First-principles data

Compound, Space group, Case, Method, Remark, Result
Ta4Fe5Ge, "P4/mmm, no. 123", -, DFT-PBEsol, -, D(E) averaged from about 0.2 eV below to about 0.2 eV above E_F 0.685 states/eV per atom; DOS spin polarization near E_F 66.69 %; highest spin magnetic moment among all atomic sites 1.142 Bohr magnetons
Zr2CoSi2, "C2/m, no. 12", uniaxial [001] strain of +1.5%, DFT-PBEsol, -, "D(E) averaged from about 0.2 eV below to about 0.2 eV above E_F 0.711 states/eV per atom; E_strain 2.649 meV per atom; σ (uniaxial, tension positive) 3.595 GPa"
Ta4Au, "I4/m, no. 87", -, EAM (force field), doubtful: it relaxed to a cell whose proportions differ from the given one's by over 8%, elastic stiffness c44 71.84 GPa; Poisson's ratio (Voigt–Reuss–Hill average) 0.347; longitudinal acoustic velocity (polycrystalline average) 3.803 km s⁻¹; shear sound speed (polycrystalline) 1.841 km s⁻¹; θ_D^el 233.6 K
Sr3PbO4, Pm-3m, -, DFT-HSE06, -, calculated electronic band gap 2.18 eV